DFT results

At the PBEsol on HSE06 geometries level, a rhodium atom occupying a titanium lattice site in rutile titanium(IV) oxide in P4$_2$/mnm, #136 (charge 0, spin 1/2, about C2h symmetry, nucleus: Rh with 6 O at 1.95 to 2.00 Å, part of the defect and with the most spin) (remark: transition-metal guests' couplings missed their lab check; the orbital term is left out, and may be large) shows an isotropic ¹⁰³Rh hyperfine coupling a of 21.7 MHz and an axial ¹⁰³Rh hyperfine coupling b (A∥ = a + 2b) of 18.0 MHz.

According to r2SCAN on HSE06 geometries, a rhodium atom occupying an aluminum lattice site in alpha-aluminum(III) oxide (charge +1, spin 1/2, about C1 symmetry, nucleus: Rh with 6 O at 1.94 to 1.98 Å, part of the defect and with the most spin) (remark: transition-metal guests' couplings missed their lab check; the orbital term is left out, and may be large) has an isotropic ¹⁰³Rh hyperfine coupling a of 42.9 MHz and an axial ¹⁰³Rh hyperfine coupling b (A∥ = a + 2b) of -20.0 MHz.